Computed values

With r2SCAN meta-GGA, we obtain for trigonal BaZr(BO3)2 [P-31c] a mass per unit volume of 4.35 g/cc, a decomposition energy (negative if stable) of -26 meV atom⁻¹ and a cohesive energy of 6.89 eV per atom.
Calculations on YNi2B2 [C2/c] with GGA-PBE yield a mass per unit volume of 6.21 g/cc, a decomposition energy (negative if stable) of -24 meV atom⁻¹, a cohesive energy of 5.81 eV per atom and a total DOS at the Fermi energy of 0.49 per eV per atom.
With r2SCAN meta-GGA, we obtain for monoclinic Na2ZrS3 [C2/m] a mass per unit volume of 3.07 g/cc and a cohesive energy of 4.50 eV per atom.
Calculations on hexagonal K2ThO3 [P63/mcm] with r2SCAN meta-GGA yield a mass per unit volume of 5.16 g/cc, a decomposition energy (negative if stable) of 151 meV atom⁻¹ and a cohesive energy of 5.34 eV per atom. Experiment gives K2ThO3 (monoclinic, Li2TiO3 type, C2/c) a density of 5.4 g/cm³ (experimental density).